With r2SCAN, we obtain for Sb-doped zinc-blende AlN (8.33% of cations replaced) (stress-free, one quasi-random Al44Sb4N48 cell) (remark: not checked against measurements) a lattice constant a of 4.432 Å.
With PBEsol on rescaled r²SCAN geometries, we obtain for N bound to the C vacancy in hexagonal WC (tungsten carbide) (P-6m2) (N next to 6 W and 2 C) (remark: not checked against measurements) a binding energy of interstitial N to the vacancy (positive if they attract, without zero-point energy) of 7.60 eV and a binding energy of interstitial N to the vacancy (positive if they attract, with zero-point energy from r2SCAN) of 7.67 eV.
With r2SCAN, we obtain for an O atom (bonded to 2 Ga and 1 Zn; 3.39 Å from the defect) at interstitial H (charge +1; as a hydroxyl; nearest metals Ga at 2.5 Å, Ga at 2.5 Å, Ga at 2.8 Å, Ga at 2.8 Å and In at 3.0 Å) in amorphous In-Ga-Zn oxide (In:Ga:Zn = 1:4:1) (remark: such values missed their lab check; a learned potential made the glass) a quadrupole coupling C_Q of ¹⁷O of 4.12 MHz and a field-gradient asymmetry η of 0.38.
With HSE06 on r²SCAN geometries, we obtain for an extra Rh atom in amorphous As2Se3 (charge +1, Fermi level at mid-gap, mean over cells' lowest sites) (remark: not checked against measurements; a learned potential made the glass; the guest binds to a flaw of the glass in some cells) a solution energy (against a free Rh atom) of -5.16 eV.
With HSE06, we obtain for the Au_Si-Li_i associate in c-silicon (in its lowest form at each charge) (remark: the spin is unsure) a transition level above the valence band top at a hydrostatic volume change of -1.5% (+1/0) of 0.254 eV, a transition level above the valence band top at a hydrostatic volume change of +1.5% (+1/0) of 0.271 eV, a transition level above the valence band top at -2% biaxial strain in the (001) plane in the most favourable orientation (+1/0) of 0.051 eV, a transition level above the valence band top at +2% biaxial strain in the (001) plane in the most favourable orientation (+1/0) of 0.050 eV, a transition level above the valence band top at -1% strain under uniaxial stress along [110] in the most favourable orientation (+1/0) of 0.157 eV and a transition level above the valence band top at +1% strain under uniaxial stress along [110] in the most favourable orientation (+1/0) of 0.174 eV.
Calculations on Ge on In's site next to Zn on In's site in bixbyite In2O3 (Ia-3) (charge +1, spin 1/2, on the In site with 6 O at a mean 2.18 Å and the In site with 6 O at a mean 2.19 Å, about C1 symmetry, nucleus: In with 6 O at 2.14 to 2.26 Å, 4.71 Å from the atom with the most spin) with HSE06 (remark: a lower, rearranged state exists; the isotropic part lacks core polarization) yield an isotropic ¹¹⁵In hyperfine coupling a of -100 MHz and an axial ¹¹⁵In hyperfine coupling b (A∥ = a + 2b) of 3.00 MHz.
With HSE06 ΔSCF on r²SCAN+rVV10 geometries, we obtain for a W atom (bonded to 6 Cl, and to O of the surface) of intact adsorbed WCl6 on hydroxylated m-HfO2(-111) slab with 2.3 singly coordinated and 2.3 bridge-bonded OH groups per nm² of surface (coverage 0.76 per nm²) (remark: its lab check passed, but had no case like this; its calibration, in a metal, may not carry over; at best metastable, as a reacted form is lower; a bond of the surface opens; less sure, as electrons probably drifted into a level that the hole pulls down; less sure for a transition metal in a compound) a core-level W 4f7/2 binding energy (from the vacuum level of the adsorbate-free surface, calibrated to one measured line) of 41.44 eV.
With r²SCAN ΔSCF on HSE06 geometries, we obtain for a Si atom (bonded to 2 O at 1.62 to 1.63 Å, 1 N at 1.73 Å and 1 Si at 2.38 Å; 1.4 Å from the defect's centre; 0.5 Å into the amorphous SiO2 from the interface) at an O vacancy (charge 0; 0.4 Å into the amorphous SiO2 from the interface) in a stack of SiO2/Si3N4 stack (remark: atoms' shifts narrowly missed their lab check; one small model of the interface; the frozen core made Si's shifts 12% too large in test molecules; includes this model's interface dipole) a core-level Si 2p binding-energy shift (relative to the mean line inside the amorphous Si3N4 without the defect) of 0.12 eV.
With r²SCAN+rVV10//rev-vdW-DF2, we obtain for the reaction Hf(NH)F* → HfF* + NH* on Hf/N-terminated HfN(100) (remark: the same calculation in rev-vdW-DF2 missed its lab check; the saddle has no imaginary mode on a rigid slab) an activation barrier from the adsorbed reactant of 2.75 eV.
With optB88-vdW//rev-vdW-DF2, we obtain for AlH(CH3)Cl on the mixed aluminum/ruthenium-terminated RuAl (110) surface (remark: the same calculation in rev-vdW-DF2 missed its lab check) an adsorption energy (negative if bound) of -2.82 eV and a formation energy (against Al(s), CH4(g), HCl(g) and H2(g)) of -3.06 eV.
Calculations on an In atom (bonded to 5 O; 3.77 Å from the defect) at an O vacancy (charge 0; the missing O was bonded to 3 In; nearest metals In at 1.7 Å, In at 1.9 Å, In at 2.0 Å, In at 3.6 Å and Zn at 3.7 Å) in In-Ga-Zn oxide (amorphous, 3:1:1 metal atomic ratio) with r2SCAN (remark: not checked against measurements; a learned potential made the glass; with the core hole its sign may differ) yield an initial-state In 1s binding-energy shift (relative to its element's mean in the defect-free film) of 0.05 eV and an initial-state In 1s binding-energy shift (relative to the same atom without the defect) of 0.03 eV.
Calculations on antipolar orthorhombic (Pbca) ZrO2 (clamped to the polar phase's (011) plane at -1% biaxial strain, in its own lowest orientation) with r²SCAN+rVV10 yield an effective coordination number of Zr of 6.8, a mean bond length of Zr of 2.144 Å, an effective coordination number of O of 3.4 and a mean bond length of O of 2.142 Å.